Sn$_{2}$SrCaHf$_{4}$O$_{12}$ (I4/mmm) | LDA | density 7.794 g/cm³ | mean distance to the nearest neighbour 2.158 Å | lattice constant a 5.773 Å | lattice constant c 16.25 Å | mean distance from the Hf site to its 6 nearest neighbours 2.042 Å
CuBiNF (P3m1) | PBE+D3(BJ) | density 8.232 g/cm³ | mean distance to the nearest neighbour 2.058 Å | lattice constant a 3.265 Å | lattice constant c 6.674 Å | mean distance from the Cu site to its 3 nearest neighbours 1.943 Å
Pb$_{2}$FeNbO$_{6}$ (Pmm2), FM ordering | r²SCAN | net moment 0.5 μB/atom
CaNi$_{2}$O$_{4}$ (Cmcm) | r²SCAN | density of states within about 0.4 eV of the Fermi level 0.259 states/eV per atom | spin polarisation near the Fermi level 81.75 % | largest spin moment on one atom 0.971 μB